Compound	Symmetry	Case	Theory	Remark	Defect formation enthalpy ΔHf [eV]
As2BiLa4Te	#10	neutral Bi_Te center, relative to the pure elements, supercell of 32 atoms	r2SCAN	-	1.40
CSi9Sn2	#156	neutral Si_Sn center (next to 3 C and 1 Si), relative to the pure elements, supercell of 36 atoms	PBEsol	-	-0.04
O6Sr2TaZr	#2	neutral Vac_O center (site 3 of 3), relative to the pure elements, supercell of 30 atoms	r2SCAN	-	6.86
In2SnTi5	#139	neutral Vac_Sn center, relative to the pure elements, supercell of 40 atoms	SevenNet-l3i5 (machine-learned potential)	-	3.43
GaHf3N2	#194	neutral C_i center, relative to the pure elements, supercell of 48 atoms	LDA	doubtful: it includes the strain energy of another functional's geometry	1.84
As5Ga7P2	#8	neutral Vac_Ga center (site 5 of 7), relative to the pure elements, supercell of 28 atoms	r2SCAN	-	3.79
In4Sc5Zr	#123	neutral In_Zr center, relative to the pure elements, supercell of 40 atoms	PBEsol	-	-0.71
C5Si2Ti2W	#160	neutral W_Si center (site 1 of 2), relative to the pure elements, supercell of 40 atoms	HSE06	doubtful: it includes the strain energy of another functional's geometry	1.65
C2Ge2Nb3Ti	#156	neutral Ti_i center, relative to the pure elements, supercell of 32 atoms	r2SCAN	-	1.71
Cu2FeSc8	#12	neutral Sc_i center, relative to the pure elements, supercell of 33 atoms	HSE06	doubtful: it includes the strain energy of another functional's geometry	3.31
AuKPRb	#40	neutral Rb_Au center, relative to the pure elements, supercell of 32 atoms	PBEsol	-	2.13
Ga3In4Sb7	#119	neutral Vac_In center (site 2 of 2), relative to the pure elements, supercell of 28 atoms	PBEsol	-	2.11
Au4ScV	#123	neutral Va_V center, relative to the pure elements, supercell of 24 atoms	PBEsol	-	1.08
Ba4I2PdSe	#10	neutral Se_I center (site 1 of 2), relative to the pure elements, supercell of 32 atoms	PET-OMAD-S (machine-learned potential)	-	-0.72
Mg3Ga13	Amm2	neutral Ga vacancy (site 1 of 7), 32-atom cell, Mg-rich	MS-B86bl	doubtful: it includes the strain energy of another functional's geometry	0.45
Al2FeMn	#63	neutral Vac_Fe center, relative to the pure elements, supercell of 32 atoms	MACE-MPA-0 (machine-learned potential)	doubtful	1.01
Ag3KNa2P2	#166	neutral Na_i center, relative to the pure elements, supercell of 32 atoms	PET-OMAD-S (machine-learned potential)	-	0.65
C4Hf3Nb	#65	neutral C_i center, relative to the pure elements, supercell of 32 atoms	r2SCAN+SOC	doubtful: it includes the strain energy of another functional's geometry	4.63
VNbW2O10	P4mm	neutral V-on-W antisite, 28-atom cell, from the pure elements	TM	doubtful: it includes the strain energy of another functional's geometry	-1.84
ordered Hg0.625Zn0.375Te	#1	neutral Zn_Te center (site 4 of 8), relative to the pure elements, supercell of 32 atoms	PBEsol	-	2.19
Ta2Ru	Cmcm	neutral Ta vacancy (next to 6 Ru and 8 Ta), 36-atom cell, Ru-rich	optB88-vdW	doubtful: it includes the strain energy of another functional's geometry	1.25
C2SeSnTi4	#187	neutral Se_Ti center (site 1 of 2), relative to the pure elements, supercell of 32 atoms	MACE-MPA-0 (machine-learned potential)	-	5.08
MoN2Zr	#187	neutral Mo_i center, relative to the pure elements, supercell of 32 atoms	PBEsol	-	4.04
SrCoRuGe2	I-4m2	neutral Ru interstitial, 25-atom cell, from the pure elements	r2SCAN	-	2.22
AsCaMg2Sb	#156	neutral Mg_Ca center, relative to the pure elements, supercell of 45 atoms	HSE06	doubtful: it includes the strain energy of another functional's geometry	1.95
MgTe7Zn6	#160	neutral Vac_Zn center (site 6 of 6), relative to the pure elements, supercell of 42 atoms	r2SCAN	-	2.71
Ge3Ni4SnY2	#115	neutral Ge_Ni center (site 2 of 3), relative to the pure elements, supercell of 30 atoms	PBEsol	doubtful	0.84
K2Li2O4Pb	#12	neutral Vac_Li center, relative to the pure elements, supercell of 27 atoms	r2SCAN+rVV10	-	4.37
HfZrSSe3	P2/m	neutral Se vacancy (site 3 of 3), 24-atom cell, from the pure elements	r2SCAN+rVV10	-	3.88
In5Ga3As4Sb4	P1	neutral Sb vacancy (site 4 of 4), 32-atom cell, from the pure elements	MS-PBEl	doubtful: it includes the strain energy of another functional's geometry	1.85
Cd5HgTe6	#1	neutral Hg_Te center (site 1 of 6), relative to the pure elements, supercell of 24 atoms	PBEsol	-	2.35
IrOTi3	#140	neutral H_i center, relative to the pure elements, supercell of 30 atoms	r2SCAN+D3(BJ)-ATM	-	-0.01